Calculated properties

Task: estimate the HSE06 hybrid DFT result for a Ge atom (bonded to 1 Si at 2.43 Å and 2 Ge at 2.46 to 2.61 Å; 2.0 Å from the defect's centre; 4.9 Å into the Si0.5Ge0.5 from the interface) at a Si vacancy (charge -1; spin moment 1 μB; 3.5 Å into the Si0.5Ge0.5 from the interface) in a stack of coherent Si₀.₅Ge₀.₅/Si(001) heterostructure with Si₀.₅Ge₀.₅ strained to the substrate (remark: one small model of the interface).
Answer: ground-state intrinsic atomic orbital charge q_IAO of Ge -0.01 e

Task: estimate the HSE06 hybrid DFT result for a Ge atom (bonded to 1 H at 1.53 Å and 3 Ge at 2.40 to 2.46 Å; 0.9 Å into the Ge from the interface) in a stack of GeO₂/Ge(001) (remark: one small model of the interface).
Answer: ground-state intrinsic atomic orbital charge q_IAO of Ge 0.02 e